First-principles data

When HfO2 in the tetragonal P42/nmc phase with 6.25% calcium and 12.5% tantalum substitution on the cation sublattice (stress-free, one quasi-random Hf26Ta4Ca2O64 cell) is calculated with r²SCAN+rVV10 (remark: the tetragonal cell is distorted, and is tetragonal only on average), the mean Z* of Ta is 6.20 e, the mean Z* of Hf is 5.24 e, the mean Z* of Ca is 2.54 e and the mean Z* of O is -2.59 e.